When carbon replacing oxygen next to scandium replacing hafnium in ferroelectric orthorhombic hafnium oxide (most stable geometry for each charge state) is calculated with r2SCAN (remark: the supercell may bias an open shell's anisotropy; not checked against measurements), the lowest principal value of the force dipole tensor at defect charge q = +2, Fermi level at the top of the valence band (positive when it dilates the crystal) is -1.0 eV, the intermediate principal value of the elastic dipole tensor (positive = expansive) for charge state +2, Fermi level at the VBM is 9.2 eV and the highest principal component of the elastic dipole tensor, P_max (charge state +2, Fermi level at the valence band maximum, positive for expansion of the host) is 12.0 eV.
When F on O's site next to Y on La's site in hexagonal La2O3 [P-3m1] (in its lowest form at each charge) is calculated with r2SCAN (remark: not checked against measurements), the lowest principal value of the force dipole tensor at defect charge q = -1, Fermi level at the top of the valence band (positive when it dilates the crystal) is 1.6 eV, the intermediate principal value of the elastic dipole tensor (positive = expansive) for charge state -1, Fermi level at the VBM is 6.1 eV and the highest principal component of the elastic dipole tensor, P_max (charge state -1, Fermi level at the valence band maximum, positive for expansion of the host) is 7.7 eV.
We ran DD-r2SCAN on gallium replacing germanium next to a missing oxygen atom in rutile germanium dioxide [P42/mnm] (most stable geometry for each charge state) (remark: not checked against measurements) and found that its lowest principal value of the force dipole tensor at defect charge q = -1, Fermi level at the top of the valence band (positive when it dilates the crystal) is -1.3 eV, its intermediate principal value of the elastic dipole tensor (positive = expansive) for charge state -1, Fermi level at the VBM is 5.3 eV and its highest principal component of the elastic dipole tensor, P_max (charge state -1, Fermi level at the valence band maximum, positive for expansion of the host) is 8.9 eV.
We ran r2SCAN on a substitutional boron impurity next to a substitutional antimony impurity in germanium-I (most stable geometry for each charge state) and found that its P_min (q = 0), lowest principal value of the elastic dipole tensor Pij (P > 0 for expansion) is -5.2 eV, its median of the three elastic dipole tensor eigenvalues for the defect with charge 0 (positive when the crystal tends to expand) is -5.2 eV and its maximum eigenvalue of the elastic dipole tensor Pij for q = 0 (positive = expansive) is -4.0 eV.
When sulfur replacing oxygen next to sulfur replacing oxygen in α-quartz silica [P3221] (most stable geometry for each charge state) is calculated with r2SCAN (remark: not checked against measurements), the P_min (q = 0), lowest principal value of the elastic dipole tensor Pij (P > 0 for expansion) is 5.1 eV, the median of the three elastic dipole tensor eigenvalues for the defect with charge 0 (positive when the crystal tends to expand) is 8.3 eV and the maximum eigenvalue of the elastic dipole tensor Pij for q = 0 (positive = expansive) is 14.4 eV.
When chlorine replacing oxygen next to a missing oxygen atom in zircon-type ZrSiO4 (at the energy minimum of the migration path) is calculated with DD-r2SCAN (remark: not checked against measurements), the lowest principal value of the force dipole tensor at defect charge q = +1, Fermi level at the top of the valence band (positive when it dilates the crystal) is -2.4 eV, the intermediate principal value of the elastic dipole tensor (positive = expansive) for charge state +1, Fermi level at the VBM is 5.3 eV and the highest principal component of the elastic dipole tensor, P_max (charge state +1, Fermi level at the valence band maximum, positive for expansion of the host) is 23.4 eV.
We ran r2SCAN on carbon replacing oxygen next to hafnium replacing gallium in beta-gallium oxide [C2/m] (most stable geometry for each charge state) (remark: the pair may not be bound; not checked against measurements) and found that its lowest principal value of the force dipole tensor at defect charge q = +1, Fermi level at the top of the valence band (positive when it dilates the crystal) is -0.3 eV, its intermediate principal value of the elastic dipole tensor (positive = expansive) for charge state +1, Fermi level at the VBM is 17.5 eV and its highest principal component of the elastic dipole tensor, P_max (charge state +1, Fermi level at the valence band maximum, positive for expansion of the host) is 18.1 eV.
We ran r2SCAN on Ag on Zn's site next to Al on Zn's site in wurtzite ZnO [P63mc] (in its lowest form at each charge) (remark: not checked against measurements) and found that its P_min (q = 0), lowest principal value of the elastic dipole tensor Pij (P > 0 for expansion) is 2.9 eV, its median of the three elastic dipole tensor eigenvalues for the defect with charge 0 (positive when the crystal tends to expand) is 3.2 eV and its maximum eigenvalue of the elastic dipole tensor Pij for q = 0 (positive = expansive) is 4.5 eV.
We ran DD-r2SCAN on lanthanum replacing zirconium next to strontium replacing hafnium in ordered Hf0.5Zr0.5O2 [Pc] (ordered alloy, ground-state structure in each charge state) (remark: not checked against measurements) and found that its lowest principal value of the force dipole tensor at defect charge q = -1, Fermi level at the top of the valence band (positive when it dilates the crystal) is 28.8 eV, its intermediate principal value of the elastic dipole tensor (positive = expansive) for charge state -1, Fermi level at the VBM is 42.1 eV and its highest principal component of the elastic dipole tensor, P_max (charge state -1, Fermi level at the valence band maximum, positive for expansion of the host) is 51.1 eV.
When aluminum replacing zinc next to a missing sulfur atom in zinc-blende ZnS [F-43m] (most stable geometry for each charge state) is calculated with DD-r2SCAN (remark: the pair may not be bound; not checked against measurements), the lowest principal value of the force dipole tensor at defect charge q = +1, Fermi level at the top of the valence band (positive when it dilates the crystal) is -8.1 eV, the intermediate principal value of the elastic dipole tensor (positive = expansive) for charge state +1, Fermi level at the VBM is -1.2 eV and the highest principal component of the elastic dipole tensor, P_max (charge state +1, Fermi level at the valence band maximum, positive for expansion of the host) is -0.8 eV.
When niobium replacing zirconium next to strontium replacing zirconium in monoclinic zirconia [P21/c] (most stable geometry for each charge state) is calculated with r2SCAN (remark: not checked against measurements), the lowest principal value of the force dipole tensor at defect charge q = -1, Fermi level at the top of the valence band (positive when it dilates the crystal) is 7.2 eV, the intermediate principal value of the elastic dipole tensor (positive = expansive) for charge state -1, Fermi level at the VBM is 10.1 eV and the highest principal component of the elastic dipole tensor, P_max (charge state -1, Fermi level at the valence band maximum, positive for expansion of the host) is 17.1 eV.
When gallium replacing aluminum next to hafnium replacing aluminum in w-aluminum nitride (most stable geometry for each charge state) is calculated with HSE06 (remark: not checked against measurements), the P_min (q = 0), lowest principal value of the elastic dipole tensor Pij (P > 0 for expansion) is 14.0 eV, the median of the three elastic dipole tensor eigenvalues for the defect with charge 0 (positive when the crystal tends to expand) is 15.4 eV and the maximum eigenvalue of the elastic dipole tensor Pij for q = 0 (positive = expansive) is 16.7 eV.
We ran HSE06 on ruthenium replacing gallium in zinc-blende gallium arsenide (most stable geometry for each charge state) (remark: the spin is unsure) and found that its lowest principal value of the force dipole tensor at defect charge q = -1, Fermi level at the top of the valence band (positive when it dilates the crystal) is -5.2 eV, its intermediate principal value of the elastic dipole tensor (positive = expansive) for charge state -1, Fermi level at the VBM is 1.4 eV and its highest principal component of the elastic dipole tensor, P_max (charge state -1, Fermi level at the valence band maximum, positive for expansion of the host) is 1.4 eV.
We ran HSE06 on Ga on Si's site next to interstitial C in 4H-SiC [P63mc] (in its lowest form at each charge) (remark: not checked against measurements) and found that its lowest principal value of the force dipole tensor at defect charge q = +1, Fermi level at the top of the valence band (positive when it dilates the crystal) is 15.5 eV, its intermediate principal value of the elastic dipole tensor (positive = expansive) for charge state +1, Fermi level at the VBM is 19.4 eV and its highest principal component of the elastic dipole tensor, P_max (charge state +1, Fermi level at the valence band maximum, positive for expansion of the host) is 29.7 eV.
When As on B's site next to As on B's site in cubic BAs [F-43m] (in its lowest form at each charge) is calculated with DD-r2SCAN (remark: the spin is unsure; the pair may not be bound; not checked against measurements), the lowest principal value of the force dipole tensor at defect charge q = +2, Fermi level at the top of the valence band (positive when it dilates the crystal) is 27.6 eV, the intermediate principal value of the elastic dipole tensor (positive = expansive) for charge state +2, Fermi level at the VBM is 30.6 eV and the highest principal component of the elastic dipole tensor, P_max (charge state +2, Fermi level at the valence band maximum, positive for expansion of the host) is 37.5 eV.
We ran DD-r2SCAN on yttrium replacing aluminum next to a missing oxygen atom in corundum (alumina) (most stable geometry for each charge state) (remark: not checked against measurements) and found that its lowest principal value of the force dipole tensor at defect charge q = +2, Fermi level at the top of the valence band (positive when it dilates the crystal) is 9.8 eV, its intermediate principal value of the elastic dipole tensor (positive = expansive) for charge state +2, Fermi level at the VBM is 14.1 eV and its highest principal component of the elastic dipole tensor, P_max (charge state +2, Fermi level at the valence band maximum, positive for expansion of the host) is 36.7 eV.
We ran r2SCAN on Li on Mg's site next to N on O's site in MgO [Fm-3m] (in its lowest form at each charge) (remark: the supercell may bias an open shell's anisotropy; not checked against measurements) and found that its lowest principal value of the force dipole tensor at defect charge q = -1, Fermi level at the top of the valence band (positive when it dilates the crystal) is 2.8 eV, its intermediate principal value of the elastic dipole tensor (positive = expansive) for charge state -1, Fermi level at the VBM is 3.5 eV and its highest principal component of the elastic dipole tensor, P_max (charge state -1, Fermi level at the valence band maximum, positive for expansion of the host) is 3.5 eV.
When interstitial aluminum in cubic scandium oxide [Ia-3] (at the energy minimum of the migration path) is calculated with PBEsol (remark: a rival form or path lies close; not checked against measurements), the lowest principal value of the force dipole tensor at defect charge q = +3, Fermi level at the top of the valence band (positive when it dilates the crystal) is 16.1 eV, the intermediate principal value of the elastic dipole tensor (positive = expansive) for charge state +3, Fermi level at the VBM is 17.4 eV and the highest principal component of the elastic dipole tensor, P_max (charge state +3, Fermi level at the valence band maximum, positive for expansion of the host) is 20.0 eV.
We ran r2SCAN on interstitial vanadium (V, which isn't a vacancy) in C [Fd-3m] (in the lowest form on its migration path) (remark: this method missed its lab check) and found that its lowest principal value of the force dipole tensor at defect charge q = +1, Fermi level at the top of the valence band (positive when it dilates the crystal) is 20.3 eV, its intermediate principal value of the elastic dipole tensor (positive = expansive) for charge state +1, Fermi level at the VBM is 20.3 eV and its highest principal component of the elastic dipole tensor, P_max (charge state +1, Fermi level at the valence band maximum, positive for expansion of the host) is 116.3 eV.
We ran r2SCAN on a substitutional gold impurity next to a substitutional sulfur impurity in diamond cubic silicon [Fd-3m] (most stable geometry for each charge state) (remark: the spin is unsure) and found that its lowest principal value of the force dipole tensor at defect charge q = +1, Fermi level at the top of the valence band (positive when it dilates the crystal) is -0.7 eV, its intermediate principal value of the elastic dipole tensor (positive = expansive) for charge state +1, Fermi level at the VBM is -0.7 eV and its highest principal component of the elastic dipole tensor, P_max (charge state +1, Fermi level at the valence band maximum, positive for expansion of the host) is 7.4 eV.
We ran DD-r2SCAN on Cd on Sn's site in rutile SnO2 [P42/mnm] (in its lowest form at each charge) (remark: the supercell may bias an open shell's anisotropy; not checked against measurements) and found that its P_min (q = 0), lowest principal value of the elastic dipole tensor Pij (P > 0 for expansion) is 3.9 eV, its median of the three elastic dipole tensor eigenvalues for the defect with charge 0 (positive when the crystal tends to expand) is 5.3 eV and its maximum eigenvalue of the elastic dipole tensor Pij for q = 0 (positive = expansive) is 7.6 eV.
We ran DD-r2SCAN on As on N's site next to Cd on Ga's site in wurtzite GaN [P63mc] (in its lowest form at each charge) (remark: not checked against measurements) and found that its lowest principal value of the force dipole tensor at defect charge q = +1, Fermi level at the top of the valence band (positive when it dilates the crystal) is 16.1 eV, its intermediate principal value of the elastic dipole tensor (positive = expansive) for charge state +1, Fermi level at the VBM is 36.7 eV and its highest principal component of the elastic dipole tensor, P_max (charge state +1, Fermi level at the valence band maximum, positive for expansion of the host) is 38.1 eV.
We ran HSE06 on Al on Y's site next to interstitial O in cubic Y2O3 [Ia-3] (in its lowest form at each charge) (remark: not checked against measurements) and found that its lowest principal value of the force dipole tensor at defect charge q = +2, Fermi level at the top of the valence band (positive when it dilates the crystal) is -8.9 eV, its intermediate principal value of the elastic dipole tensor (positive = expansive) for charge state +2, Fermi level at the VBM is -4.6 eV and its highest principal component of the elastic dipole tensor, P_max (charge state +2, Fermi level at the valence band maximum, positive for expansion of the host) is 4.6 eV.
When boron replacing silicon next to germanium replacing silicon in β-silicon nitride (most stable geometry for each charge state) is calculated with DD-r2SCAN (remark: the supercell may bias an open shell's anisotropy; not checked against measurements), the P_min (q = 0), lowest principal value of the elastic dipole tensor Pij (P > 0 for expansion) is -9.0 eV, the median of the three elastic dipole tensor eigenvalues for the defect with charge 0 (positive when the crystal tends to expand) is -3.0 eV and the maximum eigenvalue of the elastic dipole tensor Pij for q = 0 (positive = expansive) is -1.2 eV.